DFT results

With HSE06-D3(BJ)//r2SCAN+rVV10, we obtain for the reaction [C6H6N]* + Ru(EtCp)2 → EtCp* + [C6H6N]Ru(EtCp) (Ru(EtCp)2 = bis(ethylcyclopentadienyl)ruthenium) at a full inhibitor layer of aniline (bound by aniline + OH* → C6H6N* + H2O; 4.6 per nm²), less one molecule per cell, on hydroxylated monoclinic HfO2(-111), with 2.3 terminal OH and 2.3 bridging OH per nm² (1.31 nm² cell) (remark: not checked against measurements; from a constrained structure, not a true saddle) an apparent barrier (transition state vs. separated reactants) of 5.69 eV and a reaction barrier from the adsorbed state of 6.53 eV.
With r2SCAN+rVV10, we obtain for the reaction C4H9O3P* + H* + H2O → BuPO3H2 + OH* at a full inhibitor layer of butylphosphonic acid (bound by BuPO3H2 → PC4H10O3* + H*; 2.8 per nm²) on wurtzite-type CoO(0001) surface with a bridging OH coverage of 5.7 nm⁻² (model of the native oxide of Co) (1.40 nm² periodic slab model) (remark: this method missed its lab check on layers' densities and losses; a higher saddle may lie on the way; an unconfirmed saddle) an apparent barrier (transition state vs. separated reactants) of 0.69 eV.
Calculations on the reaction Mo(CO)6 → Mo(CO)5* + CO* at a full inhibitor layer of pivalic acid (bound by tBuCOOH → C5H9O2* + ½ H2; 3.9 per nm²) on clean TiN (100) facet (1.78 nm² periodic slab model) with optB88-vdW//r2SCAN+rVV10 (remark: not checked against measurements; from a constrained structure, not a true saddle; the reference layer relaxed to a lower form) yield an apparent barrier (transition state vs. separated reactants) of 5.47 eV and an inhibitor-induced shift in transition-state energy (inhibited minus uninhibited surface, each at its best site) of 6.29 eV.
With r2SCAN+rVV10, we obtain for the reaction HfCp(NMe2)3 → Hf(C5H5)(NMe2)2* + NMe2* (HfCp(NMe2)3 = (cyclopentadienyl)tris(dimethylamido)hafnium) at a full inhibitor layer of butanethiol (bound by BuSH → C4H9S* + ½ H2; 6.1 per nm²) on bare W(110) (1.48 nm² cell) (remark: not checked against measurements; from a constrained structure, not a true saddle) an apparent barrier (transition state vs. separated reactants) of 8.99 eV, a reaction barrier from the adsorbed state of 9.53 eV and an inhibitor-induced shift in transition-state energy (inhibited minus uninhibited surface, each at its best site) of 11.96 eV.
Calculations on the reaction O-H* + MoCl5 → O-MoCl4* + HCl at a full inhibitor layer of benzoic acid (bound by PhCOOH + OH* → C7H5O2* + H2O; 3.4 per nm²), less one molecule per cell, on amorphous SiO2 with 4.1 OH per nm² (1.45 nm² cell) with r2SCAN+rVV10 (remark: not checked against measurements; one patch of a glass that a learned potential made; the slab has a lower form) yield an apparent barrier (transition state vs. separated reactants) of 0.35 eV, a reaction barrier from the adsorbed state of 1.66 eV, an inhibitor-induced shift in transition-state energy (inhibited minus uninhibited surface, each at its best site) of 0.76 eV, an energy change of reaction from isolated reactants to adsorbed products of 0.00 eV and a ΔEr for non-interacting reactants going to non-interacting products of 0.08 eV.
With optB88-vdW//r2SCAN+rVV10, we obtain for the reaction O-H* + MoCl5 → O-MoCl4* + HCl on Si(100)-2×1 fully covered by H–Si–Si–OH dimers with the same orientation along the row (1.18 nm² periodic slab model) (remark: r2SCAN+rVV10 missed its lab check on barriers; other bonds change too) an apparent barrier (transition state vs. separated reactants) of -1.02 eV.
With optB88-vdW//r2SCAN+rVV10, we obtain for the reaction [C5H4N]H* + MoO2Cl2 → [C5H4N]MoO2Cl* + HCl at a full inhibitor layer of pyridine (bound by pyridine → C5H4N* + H*; 2.0 per nm²) on amorphous MoO₃ with 4.1 × 10¹⁴ OH/cm² (model of Mo native oxide) (1.46 nm² periodic slab model) (remark: not checked against measurements; from a constrained structure, not a true saddle; one patch of a glass that a learned potential made) an apparent barrier (transition state vs. separated reactants) of -0.48 eV.
Calculations on the reaction [C4H9S]* + CCTBA → [C4H9S]Co2(CO)5(C6H10)* + CO (CCTBA = dicobalt hexacarbonyl tert-butylacetylene) at a full inhibitor layer of butanethiol (bound by BuSH → C4H9S* + ½ H2; 5.7 per nm²) on bare ruthenium(0001) (1.57 nm² periodic slab model) with optB88-vdW//r2SCAN+rVV10 (remark: not checked against measurements; from a constrained structure, not a true saddle) yield an apparent barrier (transition state vs. separated reactants) of 6.55 eV and a reaction barrier from the adsorbed state of 7.47 eV.